DFT results

Calculations on SSc₄Se₅ (C2/m) with HSE06 yield a net magnetization of 0.0 μ_B/atom. Calculations on O₂₃Pb₈Ti₈ (Pm) with r2SCAN+U yield a net magnetization of 0.0 μ_B/atom.